Compound & Space group & Case & Method & Remark & Result \\
\hline
Mn at the Mo(110)/TaN(0001) coincidence interface with Ta-terminated WC-type TaN & - & area per solute 1.05 nm², supercell with 15:14 surface cells, rotation angle 0.4°, in-plane strains in TaN of 1.4% and -0.7% & DFT-r2SCAN & this method missed its lab check; an idealized interface, with no sites tried inside the TaN; the host has moments that may be an artifact & Δ(2γ_int) per solute atom in the Rice-Wang model, solute on the Mo fracture surface (negative = embrittling) -0.52 eV; areal change in interface separation energy caused by the solute, solute left on the Mo surface -0.08 J/m2 \\
amorphous Al2O3 with 7.2 OH/nm² & - & reaction C4H10O3P* + H2 → BuPO3H2 + H* at a full inhibitor layer of butylphosphonic acid (bound by BuPO3H2 + OH* → PC4H10O3* + H2O; 5.4 per nm²), supercell area 1.11 nm², p_gas = 10 Pa & transition-state theory on HSE06-D3(BJ)//r2SCAN+rVV10 & r2SCAN+rVV10 missed its lab check on layers' densities and losses; a higher saddle may lie on the way; one patch of a glass that a learned potential made; the reference surface relaxed to a lower form; the slab has a lower form & activation energy of the reaction from the adsorbed state, from the local Arrhenius slope at 250 °C 1.90 eV; log10(k/s⁻¹) from the adsorbed state at 250 °C -7.8; log10 of the back-reaction rate constant in s⁻¹ at 250 °C 11.3; log10 of the reactive sticking probability at 250 °C -20.5 \\
isolated system of one neutral silicon atom and one neutral rhodium atom & - & spin treatment: unrestricted, state: lowest found & scalar-relativistic r2SCAN & - & expectation value of the total spin-squared operator S² at r = 0.2 Å 0.77; expectation value of the total spin-squared operator S² at r = 0.25 Å 0.77; expectation value of the total spin-squared operator S² at r = 0.3 Å 0.78; expectation value of the total spin-squared operator S² at r = 0.35 Å 3.77; expectation value of the total spin-squared operator S² at r = 0.4 Å 3.75; expectation value of the total spin-squared operator S² at r = 0.45 Å 3.75 \\
La-doped polar orthorhombic Hf0.5Zr0.5O2 (Pca2₁) with La on 6.25% of cation sites and charge-compensating vacancies on 1.56% of O sites & - & (111) film with ε_xx = ε_yy = +3% in the film plane, one quasirandom Hf15Zr15La2O63 supercell, monodomain, index 1 for the long axis, index 3 for the polarization direction relative to fluorite & DFT-PBEsol & not checked against measurements & piezoelectric charge constant d33,f of a clamped film, perpendicular to the film plane 1.95 pm/V \\
Pt2Si & I4/mmm & jump of one host Si atom into a neighboring Si vacancy, 3.95 Å jump with fractional vector -1, 0, 0 & DFT-r2SCAN & not checked against measurements; the jump passes through an intermediate minimum & saddle-point energy relative to the initial state 3.03 eV \\
amorphous In-Ga-Zn oxide (In:Ga:Zn = 3:1:2) & - & Ga atom (with a share of the trapped electrons; neighbours O at 1.86, 1.88 and 1.97 Å; nearest metal In at 2.59 Å; 2.98 Å from the defect) at an O vacancy holding one H (charge -1; as H on metal; the missing O was bonded to 2 In and 1 Ga; nearest metals In at 2.0 Å, In at 2.3 Å, Ga at 2.4 Å, Ga at 3.0 Å and Zn at 3.5 Å) & LAK on r2SCAN geometries & such values missed their lab check; a learned potential made the glass; metals trap two of the electrons, and in HSE06 such forms are almost never as stable as charge +1; the sign means little, as η is near 1 & ⁷¹Ga quadrupolar coupling constant C_Q 17.3 MHz; electric-field-gradient (EFG) asymmetry η 0.96 \\
Al,Ta-codoped polar orthorhombic Hf0.5Zr0.5O2 (Pca2₁) with 3.12% Al and 3.12% Ta on the cation sites & - & unstressed, one Hf15Zr15AlTaO64 SQS, uniform polarization inversion, polar → tetragonal → reversed polar & r2SCAN+rVV10 & this method missed its lab check; real films switch at far lower fields & intrinsic coercive field from the maximum slope of the switching path, forward 12.4 MV/cm; intrinsic coercive field from the maximum slope of the switching path, backward 12.3 MV/cm \\
CH3C(CH2)CH3(a) → CH3C(CH2)CH2(a) + H(a) on the Al-terminated (001) face of θ-CuAl2 & - & - & rev-vdW-DF2 & - & breaking C-H bond distance at the TS 1.62 Å; modulus of the imaginary harmonic frequency of the transition structure on a rigid slab 629 1/cm; net charge on the adsorbate at the saddle point (Bader partitioning) -0.97 e; ΔZPE‡ (forward) -0.16 eV \\
one Ru atom on suspended single-layer 1T-HfS2 with a closest-spaced pair of V_S, one per face & - & adsorbed state, 46-atom supercell of the sheet & HSE06+rVV10 on r2SCAN+rVV10 geometries & - & ε_HOMO relative to E_vac on the atom's side -6.18 eV; LUMO energy relative to the vacuum level on the atom's side -4.74 eV \\
gas-phase ionizing electron–MnOCl2 collision yielding Cl + MnOCl⁺ + 2e with the ion in a rearranged structure & - & - & PBE0-D3(BJ)//ωB97X-D3(BJ) & not checked against measurements; a ground state's spin is unsure & thermodynamic threshold energy at 0 K 12.79 eV \\
PdBe5 & F-43m & r2SCAN structure & r2SCAN + spin-orbit coupling + Boltzmann transport with a constant mean free path & the same calculation in r2SCAN missed its lab check & initial slope dρ_H/dB of the ordinary Hall resistivity at 295 K (negative if electron-like) 7.54 ×10⁻¹⁰ m³/C \\
Zn(C2H5)2 adsorbed on Mo(110) precovered with 14.3 Zn per nm² & - & 1.12 nm² cell & RPBE//rev-vdW-DF2 & the same calculation in rev-vdW-DF2 missed its lab check on clean surfaces; an adsorbed state may be short-lived; it may split as it lands & ΔΔE_ads vs. clean surface (positive = weaker binding) 0.83 eV \\
BiPdSe & P213 & r2SCAN structure & r2SCAN + Boltzmann transport with a constant relaxation time & this method missed its lab check on Hall coefficients for a constant mean free path; the mean Hall coefficient's sign depends on the scattering that is assumed & initial slope dρ_H/dB of the ordinary Hall resistivity at 295 K (negative if electron-like) -6.13 ×10⁻¹⁰ m³/C \\
the reaction W(CH3)6(g) + 2 SiH2I2(g) → WSi2(s) + 6 CH3(g) + 4 HI(g) & - & - & ωB97M-V with measured sublimation enthalpies and rev-vdW-DF2's formation energy of the solid & this method missed its lab check & reaction enthalpy ΔH at T = 298 K 7.58 eV \\
amorphous InZnO_x (In/Zn = 1/3) & - & O atom (bonded to 1 In and 3 Zn; to 4 Zn without the defect; 2.77 Å from the defect) at an O vacancy holding one H (charge +1; as H on metal; the missing O was bonded to 1 In and 3 Zn; nearest metals Zn at 1.7 Å, In at 2.1 Å, Zn at 2.2 Å, Zn at 2.5 Å and Zn at 3.1 Å) & LAK on r2SCAN geometries & such values missed their lab check; a learned potential made the glass & electric quadrupole coupling constant C_Q of the O-17 nucleus 3.94 MHz \\
[TiO(C2F3O2)(OH)(H2O)3](aq) & - & distorted octahedral, singlet, ligand bound by 1 carboxyl O; ligand, in any protonation state: trifluoroacetate & ωB97M-V/SMD//B3LYP-D4 with no outer waters & - & Wiberg bond order of the Ti–O(carboxyl) bond 0.35; WBI(Ti–O_oxo) 1.94; Wiberg bond index (WBI) between Ti and the hydroxo ligand 0.88; lowest Wiberg index between titanium and an aqua ligand 0.13; maximum Ti–OH₂ Wiberg bond index 0.34 \\
gas-phase dissociative ionization e⁻ + YCl2(OEt) → YCl(OEt) + Cl⁺ + 2 e⁻ & - & - & PBE0-D3(BJ)//ωB97X-D3(BJ) & not checked against measurements & thermodynamic threshold energy at 0 K 18.18 eV \\
the reaction AlH(CH3)2Br* → Al(CH3)2Br* + H* on Al-terminated Al3Ta(110) & - & - & r2SCAN+rVV10//rev-vdW-DF2 & this method puts whole depositions too far uphill & reaction energy with each species adsorbed separately -0.09 eV \\
gas-phase reaction Zr(vinyl)(OMe)3 → Zr(OMe)3 + vinyl & - & - & ωB97M-V//PBE0-D3(BJ) & not checked against measurements & reaction enthalpy for bond cleavage at 298 K 334.1 kJ mol⁻¹; ΔG (298 K, 1 bar) 281 kJ mol⁻¹; ΔG (500 K, 1 bar) 243 kJ mol⁻¹; ΔG (700 K, 1 bar) 205 kJ mol⁻¹ \\
bare (110) face of tungsten & - & methoxo(methyl)bis(methylcyclopentadienyl)hafnium adsorbed on a full inhibitor layer of aniline (bound by aniline → C6H6N* + ½ H2; 2.0 per nm²), 1.48 nm² supercell & transition-state theory on r2SCAN+rVV10 & not checked against measurements; with estimated vibrations & E_a(molecular desorption, 250 °C) in the Arrhenius rate law 1.01 eV; log10 of the frequency factor for molecular desorption in s⁻¹ at 250 °C 18.8; log10 of the rate coefficient for molecular desorption in s⁻¹ at 150 °C 6.7; log10 of the rate coefficient for molecular desorption in s⁻¹ at 250 °C 9.0; log10 of the rate coefficient for molecular desorption in s⁻¹ at 350 °C 10.5 \\
amorphous InGaZnO4 & - & O atom (bonded to 3 In and 1 Zn at 2.00 to 2.20 Å), defect-free, quenched sample 2 & LAK on r2SCAN geometries & such values missed their lab check; a learned potential made the glass & electric quadrupole coupling constant C_Q of the O-17 nucleus -1.46 MHz \\
monoclinic gallia & - & F-on-O substitution next to a C-on-O substitution, charge state 0, total spin 1/2, O sites with CN = 3 (avg. O–Ga 1.91 Å) and CN = 3 (avg. 1.87 Å), point group ≈ C1 & DD-PBE0 on HSE06 geometries & this charge is never the stable one & N↑ − N↓ summed over all C atoms 0.82 electrons; N↑ − N↓ summed over all F atoms 0.01 electrons; N↑ − N↓ summed over all Ga atoms 0.03 electrons; N↑ − N↓ summed over all O atoms 0.15 electrons \\
disilicon dinitride oxide & Cmc21 & N monovacancy next to an O-on-N antisite, charge -1, spin 1/2, about C1 symmetry, nucleus: Si with 1 O at 1.65 Å, 2 N at 1.75 to 1.77 Å and 1 Si at 2.25 Å, 2.25 Å from the atom with the most spin & DD-PBE0 on HSE06 geometries & the isotropic part lacks core polarization & ²⁹Si isotropic hyperfine coupling constant 24.6 MHz; ²⁹Si anisotropic HFCC A_aniso (A∥ = A_iso + 2A_aniso) -2.88 MHz \\
splitting of a free BF(NH2) molecule into neutral B(NH2) and F fragments & - & - & r2SCAN-D4//ωB97X-D3(BJ) & not checked against measurements & bond dissociation energy at 0 K 5.94 eV \\
monoclinic (P21/c) Hf0.5Zr0.5O2 with Sr on 3.12% of the cation sites and compensating vacancies on 1.56% of the O sites & - & clamped to the polar phase's (111) plane at +1% biaxial strain, in its own lowest orientation, one quasi-random Zr16Hf15SrO63 cell & r2SCAN+rVV10 & - & ECN of O 3.3; mean interatomic distance from O to its bonded neighbors 2.123 Å \\
an O vacancy near the interface of amorphous HfO2 on amorphous In3GaZn2O8 & - & 2.9 Å into the amorphous In3GaZn2O8 from interface 1, at a site bonded to 2 Ga + 2 In, Fermi level at the VBM of amorphous In3GaZn2O8, against O2 molecules & DFT-HSE06 & one site in one model; not checked against measurements & formation energy of the 0 charge state 3.54 eV \\
Al/V co-doped tetragonal ZrO2 (P42/nmc) with 9.38% Al and 9.38% V on the cation sites & - & cell and ions relaxed to zero stress, single Zr26Al3V3O64 SQS cell & DFT-r2SCAN & not checked against measurements; the tetragonal cell is distorted, and is tetragonal only on average; the cell is held, and may deform if free & average high-frequency dielectric constant ε_∞ 5.08 \\
one N atom replacing one O atom in amorphous In-Ga-Zn oxide (In:Ga:Zn atomic ratio 3:1:1) & - & where the host O had bonds of 1.92 Å to Zn and 2.06 and 2.08 Å to In, Fermi level at the bottom of the conduction band, with respect to 1/2 N2 and 1/2 O2 & DFT-HSE06 & a learned potential made the glass; not checked against measurements, and a related check on crystals missed; a single hole may be bound too weakly; one site in one model & energy required to form the defect in charge state 0 4.55 eV \\
reaction Al(acac)(CH3)2* → Al(acac)(CH3)* + CH3* on Al/Rh-terminated RhAl(110) & - & acac: acetylacetonate & harmonic transition-state theory on RPBE//rev-vdW-DF2 & the saddle has no imaginary mode on a rigid slab; an earlier saddle may be higher; the reactant is unbound in this method, so this means little & log₁₀ of the forward rate constant k_f (s⁻¹) at 200 °C 10.0; log₁₀ of the forward rate constant k_f (s⁻¹) at 300 °C 10.5; log₁₀ of the forward rate constant k_f (s⁻¹) at 400 °C 10.8 \\
MoS2 (monolayer) & - & one impact of a neutral 5 eV H atom, incident along the normal, on a line that passes 1.44 Å from S at the top and 1.89 Å from S at the top, slab at 0 K, at the moment of the greatest force on the projectile & DFT-r2SCAN & not checked against measurements; one trajectory, not a mean & P.E. w.r.t. the resting slab and a non-interacting projectile 0.43 eV \\
H⁻ formation from gaseous AsH2Br by electron-induced ion-pair dissociation, leaving AsHBr⁺ & - & - & ωB97M-V//ωB97X-D3(BJ) & not checked against measurements & thermodynamic threshold energy at 0 K 10.88 eV \\
(2×2) phase of fcc-site O on Ir(111) at 1/4 ML coverage & - & C atom (in C3H5O; bonded to 2 H and 2 C) of reacted EtCOOH (split into C3H5O (on Ir and O) and OH (on Ir)), adsorbed at an areal density of 0.98/nm² & PBEsol ΔSCF on r2SCAN+rVV10 geometries & its lab check passed, but had no case like this; other products may be lower & C 1s core-level binding energy relative to E_F (calibrated against one experimental peak) 284.66 eV \\